Calculated properties

zinc blende AlN co-doped with 12.5% Mg and 12.5% Ge on the cation sites, σ = 0, single SQS configuration, Al36Mg6Ge6N48 / PBEsol (remark: not checked against measurements) / energy relative to the wurtzite phase 10.4 meV per formula unit
zinc blende Al0.75Sc0.25N co-doped with 2.08% Mg and 2.08% Hf on the cation sites, σ = 0, single SQS configuration, Al34Sc12HfMgN48 / r2SCAN (remark: not checked against measurements) / energy relative to the wurtzite phase 109.5 meV per formula unit